- bare Ru(0001), reaction HfI4 → HfI3* + I*, 1.01 nm² cell: r2SCAN+rVV10 (remark: not checked against measurements; other bonds change too) reaction energy (from the separated reactants to the adsorbed products, with the surface annealed) -5.75 eV
- clean molybdenum (110) surface, reaction Ru(PhEt)(Et-chd) → C16H21Ru* + H* (by C-H scission; Ru(PhEt)(Et-chd) = (1-ethyl-1,4-cyclohexadiene)(ethylbenzene)ruthenium), surface cell area 1.12 nm²: r2SCAN+rVV10 (remark: not checked against measurements) reaction energy (from the separated reactants to the adsorbed products) -4.95 eV
- amorphous SiO2 with 4.1 OH per nm², reaction Mo(cht)(CO)3 → Mo(cht)(CO)2* + CO (Mo(cht)(CO)3 = tricarbonyl(cycloheptatriene)molybdenum) at a full inhibitor layer of acetic acid (bound by AcOH + OH* → C2H3O2* + H2O; 3.4 per nm²), less one molecule per cell,, 1.45 nm² cell: rev-vdW-DF2//r2SCAN+rVV10 (remark: not checked against measurements; one patch of a glass that a learned potential made; the slab has a lower form) reaction energy (from the separated reactants to the separated products) 1.27 eV
- elementary step CH2CH* + O* → C2H2* + OH* on Ir(211): rev-vdW-DF2 (remark: not checked against measurements) reaction energy (each species adsorbed separately) -0.14 eV
- a-HfO2 (6.7 OH/nm²), reaction O-H* + MoCl5 → O-MoCl4* + HCl at a full inhibitor layer of butylphosphonic acid (bound by BuPO3H2 + OH* → PC4H10O3* + H2O; 3.3 per nm²), surface cell area 1.19 nm²: rev-vdW-DF2//r2SCAN+rVV10 (remark: not checked against measurements; one patch of a glass that a learned potential made) reaction energy (from the separated reactants to the adsorbed products) -0.12 eV
- the reaction SiH2OC(CH3)(CHC(CH3)(O))* → acac* + SiH2* on Ni(111), acac: acetylacetonate: RPBE//rev-vdW-DF2 (remark: not checked against measurements) reaction energy (each species adsorbed separately) 0.23 eV
- amorphous Si3N4, surface groups: 4.3 NH2/nm² + 4.3 NH/nm², reaction [C4H7O2]* + MoCl5 → Cl* + [C4H7O2]MoCl4 at a full inhibitor layer of butanoic acid (bound by nPrCOOH + NH2* → C4H7O2* + NH3; 4.3 per nm²), less one molecule per cell,, surface cell area 1.16 nm²: optB88-vdW//r2SCAN+rVV10 (remark: not checked against measurements; its edge-sharing tetrahedra may be unusually reactive; one patch of a glass that a learned potential made; the separated products may be too high; the slab has a lower form) reaction energy (from the separated reactants to the separated products) 0.30 eV
- BCl* + H* → HCl* + B* on Rh(111): rev-vdW-DF2 (remark: not checked against measurements) reaction energy (each species adsorbed separately) 1.76 eV
- clean (001) surface of silicon with 2×1 periodicity, reaction C2H2(g) → C2H2* (addition to dangling bonds; one C atom bonds to each site) at neighbouring atoms of two dimers in one row (bare Si and bare Si), 2.36 nm² supercell: RPBE//r2SCAN+rVV10 (remark: not checked against measurements; a state with two lone dangling bonds may have a lower, spin-polarized form; other bonds change too) reaction energy (from the separated reactants to the product) -2.08 eV
- dissociation of adsorbed CHCHC(CHC)CHC into adsorbed CCHC(CHC)CHC and H on Co(0001): r2SCAN+rVV10//rev-vdW-DF2 (remark: not checked against measurements; its magnetic state may differ from rev-vdW-DF2's) reaction energy (each species adsorbed separately) 0.19 eV
- elementary step *CH4 → *CH3 + *H on the Si/Ti-terminated (131) facet of TiSi2 (C54 structure, a < b < c): rev-vdW-DF2 (remark: not checked against measurements) reaction energy (each species adsorbed separately) 0.33 eV
- cleavage of adsorbed TiNI2 into adsorbed TiI2 and one N adatom on the (N,Ti)-terminated (100) face of TiN: rev-vdW-DF2 (remark: this method puts whole depositions too far uphill) reaction energy (each species adsorbed separately) 2.82 eV
- Ti(CH3CH(CH3)O)4* dissociation to Ti(CH3CH(CH3)O)3* + CH3CH(CH3)O* on the Al termination of Al3Ti(110): r2SCAN+rVV10//rev-vdW-DF2 (remark: this method puts whole depositions too far uphill) reaction energy (each species adsorbed separately) 0.19 eV
- elementary step CHCHCHCCHO* + O* → CHCHCHCCO* + OH* on Cu(111): optB88-vdW//rev-vdW-DF2 (remark: not checked against measurements) reaction energy (each species adsorbed separately) -0.03 eV
- CH3NCH_ads → CH2NCH_ads + H_ads on aluminum-terminated theta-phase CuAl2(001): optB88-vdW//rev-vdW-DF2 (remark: not checked against measurements) reaction energy (each species adsorbed separately) 0.37 eV
- dissociation of adsorbed CH3CHCH2 into CH3CHCH* and H* on Al-terminated RuAl(100): optB88-vdW//rev-vdW-DF2 (remark: not checked against measurements) reaction energy (each species adsorbed separately) 0.41 eV